Simulation summary

SevenNet-0 (machine-learned potential) gives Mg3LuTi2N3O3 [C2/m] a bulk modulus of 200 GPa. DFT (LDA) gives BeAg₂SnSe₄ [I4̄2m] ((001) biaxial strain, ε∥ = +2%, ε⊥ = 0) a density of states within about 0.2 eV of the Fermi level of 0.145 states/eV per atom. DFT-r2SCAN gives Al₃Y₃AgCuCd [P6̄] a density of states within about 0.2 eV of the Fermi level of 0.456 states/eV per atom. PET-OMat-S (machine-learned potential) gives LiFeS2 [I-42d] an elastic constant C44 of 14.27 GPa, a Poisson's ratio (Hill average) of 0.382, a longitudinal speed of sound in a polycrystal of 4.700 km/s, a transverse speed of sound in a polycrystal of 2.056 km/s and an elastic Debye temperature of 261.0 K.